First-principles data

formula & system & functional & remark & result \\
\hline
gas-phase ligand exchange Sc(Me-amd)3 + BH3 → ScH(Me-amd)2 + BH2N(C(CH3)(NCH3))(CH3) & Me-amd: N,N'-dimethylacetamidinate & PW6B95-D3(BJ)//ωB97X-D3(BJ) & not checked against measurements; a lower saddle may exist & enthalpy of the singlet transition state for step 2 of 2 relative to the separated reactants at 298 K -0.3 kJ mol⁻¹ \\
amorphous ternary oxide containing gallium and zinc in a mole ratio of 1 to 5 & O atom (neighbours Zn at 2.00 Å (which has 4 O), Zn at 2.01 Å (4 O), Zn at 2.03 Å (4 O), Zn at 2.07 Å (4 O)), defect-free, quenched sample 1, 1 eV broadening, energy scale calibrated to ZnO's measured peak & LAK with a full core hole on r²SCAN geometries & not checked against measurements; a learned potential made the glass & X-ray absorption cross-section σ at O K-edge peak 1 of 2 1.20 Mb; X-ray absorption cross-section σ at the 2nd of 2 O K-edge peaks 0.69 Mb \\